compound & space group & system & functional & result \\
\hline
La4GeTe3 & Cmmm & - & r2SCAN+rVV10 & width of the clear window above the lowest plasmon 0.00 eV; width of the hyperbolic range of photon energy 0.00 eV; chroma C* 1; lightness L* 59.1; redness a* -1; yellowness b* 1 \\
ordered CdTe0.75S0.25 & P3m1 & - & r2SCAN+rVV10 & density 5.59 g/cm³; energy above competing phases 38 meV/atom; cohesive energy 2.53 eV/atom \\
double perovskite LiBa2OsO6 & - & - & r2SCAN, quasi-harmonic to first order & mean linear thermal expansion at 300 K by r2SCAN 20.0 10⁻⁶/K; mean Grüneisen parameter at 300 K by r2SCAN 2.12; thermal pressure coefficient at 300 K by r2SCAN 5.42 MPa/K \\
Ti2InC & P63/mmc & gap: HSE06, wavelength: 365, period: 50, width: 15, height: 150 & r2SCAN, with independent particles & film's refractive index n at 365 nm 2.94; film's extinction coefficient k at 365 nm 2.20 \\